DFT results

compound	symmetry	functional	ΔEf [eV per atom]
Cr₂SiB₂	Cmmm	r2SCAN meta-GGA	-0.33